| formula | space group | method | magnetic moment [μB per atom] |
|---|---|---|---|
| orthorhombic LaNH₂I₂ | Cmcm | r²SCAN+D4 | 0.00 |
| triclinic cesium palladium tantalum fluoride Cs₆PdTa₄F₂₈ | P1̄ | r²SCAN+rVV10 | 0.00 |